First-principles data

## ZrTi (P-3m1), 2 + 2 superlattice
DFT (PBEsol) results
ρ(300 K): 88.6 micro-ohm cm

## BaAg2Ga3 (P6/mmm)
DFT (r2SCAN) results
ρ(300 K): 24.3 micro-ohm cm

## VW (P$\bar{3}$m1, no. 164), 3:3 superlattice
DFT (r2SCAN) results
ρ(300 K): 9.5 micro-ohm cm

## TaPd$_{6}$Al (P4/mmm, no. 123)
DFT (PBEsol) results
ρ(300 K): 15.8 micro-ohm cm

## LaPdGaSn (R3m, no. 160), in the unit cell of LaPdGaAl
DFT (PBEsol) results
ρ(300 K): 34.0 micro-ohm cm

## AgAl$_{5}$ (C2/m, no. 12), in the unit cell of NiAl$_{5}$
DFT (PBEsol) results
ρ(300 K): 4.7 micro-ohm cm

## Mg$_{2}$TaPt$_{3}$ (P4/mmm, no. 123)
DFT (r2SCAN) results
ρ(300 K): 10.2 micro-ohm cm

## TiV$_{3}$C$_{2}$P$_{2}$ (P3m1, no. 156)
DFT (r2SCAN) results
ρ(300 K): 25.7 micro-ohm cm

## ordered Zr$_{0.5}$Ti$_{0.5}$Al$_{3}$ (P4/mmm, no. 123)
DFT (PBEsol) results
ρ(300 K): 11.0 micro-ohm cm

## NbNi$_{2}$Zn (P4/mmm, no. 123)
DFT (PBEsol) results
ρ(300 K): 11.8 micro-ohm cm

## Rh$_{2}$Pt (Immm, no. 71)
DFT (r2SCAN) results
ρ(300 K): 6.8 micro-ohm cm

## ZrCdCu (P$\bar{6}$m2, no. 187)
DFT (r2SCAN) results
ρ(300 K): 50.0 micro-ohm cm

## Y$_{2}$LaSi$_{6}$ (P6/mmm, no. 191)
DFT (r2SCAN) results
ρ(300 K): 34.2 micro-ohm cm

## TiCuAl$_{2}$ (I$\bar{4}$m2, no. 119)
DFT (PBEsol) results
ρ(300 K): 33.8 micro-ohm cm

## Sc2Sb (P4/nmm)
DFT (r2SCAN) results
ρ(300 K): 46.7 micro-ohm cm

## Zr$_{2}$InC (R3m, no. 160), in the unit cell of Nb$_{2}$InC
DFT (r2SCAN) results
ρ(300 K): 12.1 micro-ohm cm

## Ta$_{2}$Al (Fmmm, no. 69), in the unit cell of Mo$_{2}$Al
DFT (r2SCAN) results
ρ(300 K): 18.8 micro-ohm cm
lab value: unstrained Ta2Al (P42/mnm): resistivity = 462 μΩ cm

## HfNbAg (P4/nmm)
DFT (PBEsol) results
ρ(300 K): 23.3 micro-ohm cm

## V$_{4}$NiGaC$_{2}$ (P$\bar{6}$m2, no. 187)
DFT (PBEsol) results
ρ(300 K): 44.7 micro-ohm cm

## TiPtSi (P6$_{3}$mc, no. 186)
DFT (r2SCAN) results
remark: doubtful
ρ(300 K): 53.6 micro-ohm cm

## Sc$_{4}$Zn$_{3}$Al (R$\bar{3}$m, no. 166)
DFT (r2SCAN) results
ρ(300 K): 26.7 micro-ohm cm

## Ni$_{4}$AuCuSn$_{2}$ (Amm2, no. 38)
DFT (PBEsol) results
ρ(300 K): 13.8 micro-ohm cm

## MgAlB$_{4}$ (P6/mmm, no. 191), 2:2 superlattice
DFT (r2SCAN) results
remark: doubtful
ρ(300 K): 3.8 micro-ohm cm

## Cu$_{2}$Ag (Cmcm, no. 63), in the unit cell of Cu$_{2}$In
DFT (r2SCAN) results
ρ(300 K): 5.1 micro-ohm cm

## Y$_{2}$HfAs$_{3}$ (P$\bar{3}$m1, no. 164), in the unit cell of Y$_{2}$HfP$_{3}$
DFT (PBEsol) results
ρ(300 K): 19.4 micro-ohm cm

## La$_{2}$Cu$_{2}$SbP (P$\bar{6}$m2, no. 187)
DFT (r2SCAN) results
ρ(300 K): 118.3 micro-ohm cm

## YCu$_{2}$P$_{2}$ (P$\bar{3}$m1, no. 164)
DFT (r2SCAN) results
ρ(300 K): 14.6 micro-ohm cm

## RhPd (P$\bar{6}$m2, no. 187)
DFT (r2SCAN) results
remark: doubtful: a missing or small moment may come from starting with too little spin, or none
ρ(300 K): 23.4 micro-ohm cm

## K$_{2}$ZrTaO$_{6}$ (Fm$\bar{3}$m, no. 225)
DFT (PBEsol) results
remark: doubtful
ρ(300 K): 38.6 micro-ohm cm

## Ta$_{2}$Ru$_{2}$IrCo$_{3}$ (C2/m, no. 12)
DFT (r2SCAN) results
ρ(300 K): 17.2 micro-ohm cm

## MgCuNiAl (F$\bar{4}$3m, no. 216)
DFT (PBEsol) results
ρ(300 K): 5.2 micro-ohm cm

## TaW$_{5}$Mo$_{2}$ (I4/mmm, no. 139)
DFT (r2SCAN) results
ρ(300 K): 4.7 micro-ohm cm